Simulation summary

hexagonal SnMo2WS8 (P-6m2), neutral S antisite on the Mo site (S_{Mo}), 48-atom supercell | HSE06+D3(BJ) (remark: doubtful: the run may have ended in a false, metastable or unconverged electronic or spin state) | calculated energy of the lowest unoccupied state relative to the highest occupied state: 0.025 eV
hexagonal dinickel germanide (Ni2Ge) (P6_3/mmc), Ni-site Pd (Pd_{Ni}) (11-fold site), 1 in every 24 substituted | r²SCAN+rVV10 (remark: doubtful: it includes the strain energy of another functional's geometry) | substitution energy: 0.31 eV
HfRuGa5 (P4/mmm), Ti substituting for Hf, 1 in 4 | DFT-HSE06 | substitution energy: 0.40 eV
orthorhombic Pd2B(110) (Pnnm), 10.4 Å thin film | DFT-HSE06 | workfunction: 4.36 eV
AlB2-type magnesium diboride (P6/mmm), B-site Br (Br_{B}), 1 in every 48 substituted | r²SCAN+SOC | density of states within about 0.4 eV of the Fermi energy: 0.188 states/eV per atom
orthorhombic ordered In0.75Ga0.25As0.5Sb0.5 (Pmm2), In-site Al (Al_{In}) (site 2 of 2), 1 in every 12 substituted | DFT-HSE06 | calculated energy of the lowest unoccupied state relative to the highest occupied state: 0.167 eV
tetragonal GaAu2Y3(110) (P4/mmm), 5.0 Å thin film | HISS | calculated band gap Eg: 0.00 eV
monoclinic ordered RhAsTe0.5Se0.5 (P2_1) | DFT-PBEsol (remark: doubtful) | direction-averaged optical dielectric constant: 23.60 | orientationally averaged refractive index in the long-wavelength limit: 4.858